First-principles data

compound; space group; system; theory; remark; E_surf [J m-2]
ordered Sc0.5In0.5N(110) surface; P4/mmm; 9.1 Å thick layer; PBE; doubtful: it includes the strain energy of another functional's geometry; 0.82
InBi (indium bismuthide); P4/nmm; (100) facet, 4.9 Å thick layer; PBEsol; -; 0.40
Al2Cu(0001) surface; P-3m1; 12.4 Å thick layer; optB88-vdW; doubtful: it includes the strain energy of another functional's geometry; 1.19
TaGeC2(10-10) surface; P6_3mc; 8.4 Å thick layer; r2SCAN+rVV10; doubtful: it includes the strain energy of another functional's geometry; 1.85
RhCoPt2(010) surface; C2/m; 4.0 Å thick layer; PBEsol; -; 2.45
ordered Hf0.5Zr0.5(11-20) surface; P-6m2; 9.6 Å thick layer; PET-OMat-S (machine-learned potential); -; 1.75
BiSbSe3(100) surface; Pnma; 5.8 Å thick layer; r2SCAN; doubtful: it includes the strain energy of another functional's geometry; 0.08
Ir (iridium); -; (001) facet, 3.8 Å thick layer; PBEsol; -; 3.29
Cs2PtCl3I3(11-20) surface; R3m; 8.0 Å thick layer; PBE; -; 0.06
B2 MgAu(110) surface; Pm-3m; 11.5 Å thick layer; PBEsol; -; 0.99
MoGeSi(100) surface; I4mm; 8.2 Å thick layer; LDA; doubtful: it includes the strain energy of another functional's geometry; 2.60
CrFe2; Fmmm; (001) surface, 5.9 Å film; PET-OMat-S (machine-learned potential); not the ground state; 2.55